First-principles data

Ni5Pt (space group Cmmm) (-1% [001] uniaxial strain) was studied in PBE, where its density of states within about 0.2 eV of the Fermi level equals 1.638 states/eV per atom, its spin polarisation near the Fermi level equals -75.25 %, its largest spin moment on one atom equals 0.685 μB, its energy relative to the unstrained cell equals 0.641 meV/atom and its uniaxial stress, positive in tension equals -1.541 GPa.
In3P2As (space group P3m1) was studied in r2SCAN, where its volume equals 27 Å³ per atom.
Within PBE+U, Cu3Mn2VO6 (space group Cm) is found to have a largest spin moment on one atom of 4.010 μB.
Within rev-vdW-DF2, PbGeO2 (space group P4/nmm) is found to have a lowest optical phonon at the zone centre (negative if imaginary) of -112.0 cm⁻¹.
Within PET-OMat-S (machine-learned potential), NiHfSi2 (space group P4/mmm) is found to have a lowest optical phonon at the zone centre (negative if imaginary) of -84.62 cm⁻¹.
marcasite-type RuAs2 (space group Pnnm) (at 16 gigapascals) was studied in PBEsol, where its lowest optical phonon at the zone centre (negative if imaginary) equals 133.2 cm⁻¹.
CoNaCs2F6 (space group Fm-3m) was studied in PBE, where its calculated band gap equals 0.0 eV.
Within GW (G₀W₀@PBEsol), rutile HfO2 (space group P42/mnm) is found to have a calculated band gap of 5.6 eV. When HfO2 (phase not stated) is measured, the band gap is 6.0 eV.